interstitial Zn atom in fluorinated silicate glass (SiOF) containing 7% F, q = 0, average of the lowest-energy sites of the cells; r2SCAN meta-GGA (remark: not checked against measurements; the glass is a bond-switching model); formation energy with μ_Zn = E(bulk Zn) 1.41 eV; solution energy with a gas-phase Zn atom as reference -0.06 eV
amorphous oxide of In and Ga in the atomic ratio 3:1, In atom (bonded to 5 O; 3.51 Å from the defect) at interstitial H (charge -1; as H on metal; nearest metals In at 1.8 Å, In at 1.9 Å, Ga at 2.8 Å, Ga at 3.2 Å and In at 3.5 Å); r2SCAN meta-GGA (remark: such values missed their lab check, which had only other elements; a learned potential made the glass; usually not the lowest form at this charge); nuclear quadrupole interaction constant C_Q(¹¹⁵In) -293 MHz; electric-field-gradient (EFG) asymmetry η 0.35
trimethylsilylated α-cristobalite SiO2(101) (2.4 OSiMe3/nm², 2.4 OH/nm²), F atom (in CHF2; bonded to C; one of 2 alike) of reacted CF2 (turned into CHF2 (with H from the slab, on C)), areal coverage of 0.61 per square nanometer; PBEsol ΔSCF on r2SCAN+rVV10 geometries (remark: its lab check passed, but had no case like this; one of several forms of this termination; other products may be lower); F 1s XPS peak position on a binding-energy scale zeroed at the adsorbate-free surface's vacuum level and calibrated with one measured line 692.14 eV
anatase TiO2 with 1 Be for Ti and 1 interstitial Be in 16 formula units, lowest arrangement found, stress-free, space group P1, the ideal anatase cell's axes a ≤ b, single domain at 0 K and fixed strain; r2SCAN+rVV10 with PBEsol's Born charges and ε∞ (remark: this method missed its lab check; the cell is polar, so this may be a frozen ferroelectric's response); average static dielectric constant 38.8; static ε_r (E ∥ a) 38.8; static permittivity ε_b 53.8; static permittivity parallel to the c axis 23.7
surface reaction Ti(CH3CH(CH3)OH)(NH)(ads) → Ti(NH)(ads) + CH3CH(CH3)OH(ads) on TiN(100) with mixed N/Ti termination; RPBE//rev-vdW-DF2 (remark: this method puts whole depositions too far uphill); ΔE of reaction with adsorbates at infinite separation 0.57 eV
adsorbate-free anatase TiO2(001), etch step CF4(g) → CF3 (on 1 O and 1 Ti) + F (on 1 Ti) (CF4 breaking its C-F bond), 1.28 nm² supercell; r2SCAN+rVV10 (remark: not checked against measurements; a higher saddle may lie on the way; the saddle covers only a later part of the step; the saddle covers only part of the step); barrier height for the reverse reaction 4.07 eV
CH4 precursor or reactant on a fluorinated α-Al2O3(0001) surface with 15.3 bridging fluorine atoms per nm², molecular adsorption, coverage 0.73 nm⁻²; RPBE-D3//r2SCAN+rVV10 (remark: not checked against measurements); adsorption energy E_ads (negative = exothermic) -0.13 eV
Si2N2O/Si(001), N atom (bonded to 3 Si at 1.68 to 1.72 Å; 3.7 Å into the amorphous Si2N2O from the interface) in a stack; HSE06 ΔSCF (remark: atoms' shifts narrowly missed their lab check; one small model of the interface); nitrogen 1s binding energy minus its average over the interior of the amorphous Si2N2O layer -0.60 eV
reduced-density amorphous InGaZnO4 (ρ = 5.53 g cm⁻³), Ga atom (with a share of the trapped electrons; neighbours O at 1.84, 1.85 and 1.89 Å; nearest metal Zn at 2.57 Å; 1.68 Å from the defect) at an O vacancy (charge 0; the missing O was bonded to 1 In, 1 Ga and 1 Zn; nearest metals Zn at 1.4 Å, Ga at 1.7 Å, In at 1.9 Å, Zn at 2.8 Å and Zn at 3.4 Å); r2SCAN meta-GGA (remark: a learned potential made the glass); sphere-projected s population difference for the same atom (defective minus defect-free) 0.06
clean Ru(0001) vs. SiOCH modelled as methylated a-SiO2 with 2.8 Si-CH3/nm² and 1.4 OH/nm², initial uptake of bis(ethylcyclopentadienyl)ruthenium after the inhibitor 2,2,6,6-tetramethyl-3,5-heptanedione (enol) (100 Pa; a layer with a one-molecule gap in each cell wherever it stays), gas-phase precursor at a pressure of 10 Pa; transition-state theory on optB88-vdW//r2SCAN+rVV10 (no better than guessing on published processes) (remark: r2SCAN+rVV10 missed its lab check on sticking probabilities; first steps on ideal surfaces, not a film's selectivity; one patch of a glass that a learned potential made; the limits are for a further step that takes 1 s or no time; the slab may have a lower form; this approach missed its lab check on selectivity; uptake on Ru(0001) is rough; uptake on SiOCH may be too high); lower bound on the orders of magnitude by which uptake is faster on Ru(0001) than on SiOCH at 150 °C 14.4; maximum log10 ratio of uptake rates, Ru(0001) over SiOCH, at 150 °C (upper bound) 18.1
fragmentation pathway [SeO2Cl2]⁺ → SeO2Cl + [Cl]⁺ (gas phase); ωB97M-V//ωB97X-D3(BJ) (remark: not checked against measurements); ΔE_diss(0 K) 3.54 eV
free pair of neutral magnesium and tantalum atoms, lowest state found, E(AB) − E(A) − E(B); scalar-relativistic r2SCAN (remark: not checked against measurements; lacks spin-orbit coupling, which matters here); interaction potential at an internuclear distance of 0.9 Å 161.5 eV; interaction potential at an internuclear distance of 1 Å 107.1 eV; interaction potential at an internuclear distance of 1.1 Å 70.87 eV; interaction potential at an internuclear distance of 1.2 Å 47.07 eV; interaction potential at an internuclear distance of 1.3 Å 31.74 eV; interaction potential at an internuclear distance of 1.4 Å 21.65 eV